DFT results

When the breakup of the free negative ion ReO2Cl2⁻ into ReO2Cl⁻ and Cl fragments is calculated with ωB97M-V//ωB97X-D3(BJ) (remark: not checked against measurements), the dissociation energy at 0 K is 3.64 eV.
When the gas-phase dissociation V(NEtMe)4⁻ → V(NEtMe)3⁻ + NEtMe is calculated with ωB97M-V//ωB97X-D3(BJ) (remark: not checked against measurements), the dissociation energy at 0 K is 2.82 eV.
When the gas-phase dissociation MoCl(CO)⁺ → Mo(CO)⁺ + Cl is calculated with ωB97M-V//ωB97X-D3(BJ) (remark: not checked against measurements), the dissociation energy at 0 K is 3.10 eV.
When the gas-phase dissociation SiCl2(NH3)⁻ (in loosely held pieces) → SiCl(NH3)⁻ (as loosely held pieces) + Cl is calculated with ωB97M-V//ωB97X-D3(BJ) (remark: not checked against measurements), the dissociation energy at 0 K is 4.54 eV.
We ran ωB97M-V//ωB97X-D3(BJ) on the gas-phase dissociation Hf(OiPr)3⁻ → Hf(OiPr)2⁻ + OiPr (remark: not checked against measurements) and found that its dissociation energy at 0 K is 5.05 eV.
When the gas-phase dissociation Zn(MeCp)2⁺ → Zn(MeCp) + MeCp⁺ is calculated with ωB97M-V//ωB97X-D3(BJ) (remark: not checked against measurements; a ground state's spin is unsure), the dissociation energy at 0 K is 3.39 eV.
We ran ωB97M-V//ωB97X-D3(BJ) on the gas-phase dissociation Sn(tBu)(NMe2)⁻ → Sn(tBu)⁻ + NMe2 (remark: not checked against measurements) and found that its dissociation energy at 0 K is 2.26 eV.
When the gas-phase dissociation Hf(OEt)3⁺ → Hf(OEt)2⁺ + OEt is calculated with ωB97M-V//ωB97X-D3(BJ) (remark: not checked against measurements; a structure keeps a stray imaginary mode), the dissociation energy at 0 K is 5.13 eV.
We ran ωB97M-V//ωB97X-D3(BJ) on the dissociation of gaseous CHF2CF2CH2F⁺ into isomerized CHF2CF2CH2⁺ and atomic F (parent molecule: 1,1,2,2,3-pentafluoropropane) (remark: not checked against measurements) and found that its dissociation energy at 0 K is 1.33 eV.
When the gas-phase dissociation SiMe3(OAc)⁻ → SiMe3⁻ + OAc is calculated with ωB97M-V//ωB97X-D3(BJ) (remark: not checked against measurements; the ion is at best metastable), the dissociation energy at 0 K is 3.54 eV.
We ran ωB97M-V//ωB97X-D3(BJ) on the HfCl2(O2CH) + Cl⁺ dissociation channel of isolated HfCl3(O2CH)⁺ (remark: not checked against measurements) and found that its dissociation energy at 0 K is 7.56 eV.
We ran ωB97M-V//ωB97X-D3(BJ) on the gas-phase dissociation SnCl2(NEtMe)⁻ → SnCl(NEtMe)⁻ + Cl (remark: not checked against measurements) and found that its dissociation energy at 0 K is 4.46 eV.
We ran ωB97M-V//ωB97X-D3(BJ) on the IrOF2 + F⁺ dissociation channel of isolated IrOF3⁺ (remark: not checked against measurements) and found that its dissociation energy at 0 K is 8.80 eV.
When the gas-phase dissociation CuCp(OH)⁻ (rearranged) → CuCp + OH⁻ is calculated with ωB97M-V//ωB97X-D3(BJ) (remark: not checked against measurements; the double hybrid and the other functionals disagree), the dissociation energy at 0 K is 3.40 eV.
We ran ωB97M-V//ωB97X-D3(BJ) on the gas-phase dissociation PhNHMe⁺ → C6H6N (SMILES [NH]c1ccccc1) + CH3⁺ (parent molecule: N-methylaniline) (remark: not checked against measurements) and found that its dissociation energy at 0 K is 5.54 eV.
We ran ωB97M-V//ωB97X-D3(BJ) on the breakup of the free negative ion V(O)H⁻ into VO⁻ and H fragments (remark: not checked against measurements) and found that its dissociation energy at 0 K is 2.67 eV.
We ran ωB97M-V//ωB97X-D3(BJ) on the NH3⁺ + Hf dissociation channel of gaseous Hf(NH3)⁺ (remark: not checked against measurements; an atom's spin-orbit lowering may be too small) and found that its dissociation energy at 0 K is 5.45 eV.
When the gas-phase dissociation SbFBr2⁻ → SbBr2 + F⁻ is calculated with ωB97M-V//ωB97X-D3(BJ) (remark: not checked against measurements), the dissociation energy at 0 K is 3.08 eV.
When the gas-phase dissociation RuCp⁺ → Ru⁺ + Cp is calculated with ωB97M-V//ωB97X-D3(BJ) (remark: not checked against measurements; unsure, as CCSD(T) disagrees; an atom's spin-orbit lowering may be too small), the dissociation energy at 0 K is 4.47 eV.
We ran ωB97M-V//ωB97X-D3(BJ) on the gas-phase dissociation BiF4⁻ → BiF3⁻ + F (remark: not checked against measurements) and found that its dissociation energy at 0 K is 4.75 eV.
We ran ωB97M-V//ωB97X-D3(BJ) on the gas-phase dissociation IrOCl⁺ → IrCl + O⁺ (remark: not checked against measurements) and found that its dissociation energy at 0 K is 8.65 eV.
We ran ωB97M-V//ωB97X-D3(BJ) on the gas-phase dissociation AlCl(OSiMe3)⁺ (rearranged) → Al(OSiMe3) + Cl⁺ (remark: not checked against measurements) and found that its dissociation energy at 0 K is 9.20 eV.
When the gas-phase dissociation MoCpH(CO)2⁻ → MoH(CO)2⁻ + Cp is calculated with ωB97M-V//ωB97X-D3(BJ) (remark: not checked against measurements; a ground state's spin is unsure), the dissociation energy at 0 K is 4.60 eV.
We ran ωB97M-V//ωB97X-D3(BJ) on the unimolecular decomposition of the free BeS cation to S + Be⁺ (remark: not checked against measurements) and found that its dissociation energy at 0 K is 3.34 eV.
We ran ωB97M-V//ωB97X-D3(BJ) on the gas-phase dissociation Rh(acac)3⁻ → Rh(acac)2⁻ + acac (acac: acetylacetonato) (remark: not checked against measurements) and found that its dissociation energy at 0 K is 2.17 eV.
We ran ωB97M-V//ωB97X-D3(BJ) on the dissociation of gas-phase B(SiCl3)Cl2⁺ into B(SiCl3)Cl⁺ and Cl (remark: not checked against measurements) and found that its dissociation energy at 0 K is 2.37 eV.
When the RuCl2 + Br⁺ dissociation channel of isolated RuCl2Br⁺ is calculated with ωB97M-V//ωB97X-D3(BJ) (remark: not checked against measurements; a ground state's spin is unsure), the dissociation energy at 0 K is 3.86 eV.
We ran ωB97M-V//ωB97X-D3(BJ) on the gas-phase dissociation ZnEt(NHtBu)⁻ → ZnEt + NHtBu⁻ (remark: not checked against measurements; the ion is at best metastable) and found that its dissociation energy at 0 K is 2.25 eV.
We ran ωB97M-V//ωB97X-D3(BJ) on the gas-phase dissociation TiMeF3⁻ → TiMeF2⁻ + F (remark: not checked against measurements; a ground state's spin is unsure) and found that its dissociation energy at 0 K is 6.43 eV.
When the gas-phase dissociation C2F4⁺ → CF2⁺ + CF2 (parent molecule: tetrafluoroethylene) is calculated with ωB97M-V//ωB97X-D3(BJ) (remark: not checked against measurements), the dissociation energy at 0 K is 4.42 eV.
We ran ωB97M-V//ωB97X-D3(BJ) on the gas-phase dissociation HNEtMe⁺ → NHEt⁺ (rearranged) + CH3 (parent molecule: ethylmethylamine) (remark: not checked against measurements) and found that its dissociation energy at 0 K is 0.66 eV.
When the breakup of the free negative ion LuBr3⁻ into LuBr2⁻ and Br fragments is calculated with ωB97M-V//ωB97X-D3(BJ) (remark: not checked against measurements), the dissociation energy at 0 K is 4.14 eV.